antimony pentoxide (Fdd2) (-2% (001) biaxial strain) was studied in r²SCAN+D3(BJ)-ATM, where its ε$_∞$ (isotropic average) equals 3.849 and its zero-frequency electronic refractive index (directional average) equals 1.962. In the lab, unstrained Sb2O5 (phase not stated) shows a refractive index of 2 (mean index).

Within HLE16, AlH$_5$Rb$_2$ (P4/mmm) is found to have an ε$_∞$ (isotropic average) of 2.518, a zero-frequency electronic refractive index (directional average) of 1.587 and a n$_e$ − n$_o$ of 0.121.

Within r²SCAN, Ge2BiInSe5 (Cm) (remark: doubtful) is found to have an ε$_∞$ (isotropic average) of 17.17 and a zero-frequency electronic refractive index (directional average) of 4.144.

KRbTiF4Cl2 (Cm) was studied in PBEsol, where its ε$_∞$ (isotropic average) equals 2.620 and its zero-frequency electronic refractive index (directional average) equals 1.619.

Within r²SCAN+D3(BJ)-ATM, Al$_2$Ba$_3$MoO$_9$ (P$\bar{3}$m1) is found to have an ε$_∞$ (isotropic average) of 4.709, a zero-frequency electronic refractive index (directional average) of 2.170 and a n$_e$ − n$_o$ of -0.005.

Within PBEsol, ClIK (P1) is found to have an ε$_∞$ (isotropic average) of 3.323 and a zero-frequency electronic refractive index (directional average) of 1.823.

BiCd$_2$P$_3$Si$_2$ (C2) was studied in r²SCAN+D3(BJ)-ATM (remark: doubtful), where its ε$_∞$ (isotropic average) equals 12.26 and its zero-frequency electronic refractive index (directional average) equals 3.501.

BeZn4Se3Te2 (Imm2) (-1.5% uniaxial strain along [010]) was studied in PBEsol (remark: doubtful), where its ε$_∞$ (isotropic average) equals 7.865 and its zero-frequency electronic refractive index (directional average) equals 2.804.

Within PBEsol, MgPbS$_3$Sn (Imm2) (remark: doubtful) is found to have an ε$_∞$ (isotropic average) of 14.02 and a zero-frequency electronic refractive index (directional average) of 3.745.

AlBeInSe$_3$Te (P1) was studied in PBEsol (remark: doubtful), where its ε$_∞$ (isotropic average) equals 7.763 and its zero-frequency electronic refractive index (directional average) equals 2.786.

AgBS$_2$ (I$\bar{4}$2d) was studied in PBEsol, where its ε$_∞$ (isotropic average) equals 8.086, its zero-frequency electronic refractive index (directional average) equals 2.844 and its n$_e$ − n$_o$ equals -0.133.

Within PBEsol, NaAlHf2O6 (R3) is found to have an ε$_∞$ (isotropic average) of 4.103, a zero-frequency electronic refractive index (directional average) of 2.026 and a n$_e$ − n$_o$ of -0.020.

Within r²SCAN+D3(BJ)-ATM, SrGeP2O8 (C2/m) is found to have an ε$_∞$ (isotropic average) of 2.803 and a zero-frequency electronic refractive index (directional average) of 1.674.

Within PBEsol, MgS$_2$Te$_4$Zn$_5$ (Cm) (remark: doubtful) is found to have an ε$_∞$ (isotropic average) of 7.654 and a zero-frequency electronic refractive index (directional average) of 2.767.

Within PBEsol, ordered Zn$_{0.5}$Hg$_{0.5}$O (C2/c) (remark: doubtful) is found to have an ε$_∞$ (isotropic average) of 7.090 and a zero-frequency electronic refractive index (directional average) of 2.663.

silica (C2) (+1.5% [100] uniaxial strain) was studied in r²SCAN+D4, where its ε$_∞$ (isotropic average) equals 1.974 and its zero-frequency electronic refractive index (directional average) equals 1.405. Measurements on unstrained SiO2 (amorphous) find an electronic permittivity of 2.13 (293 K, square of refractive index). Measurements on unstrained SiO2 (quartz) find a refractive index of 1.544 (white light).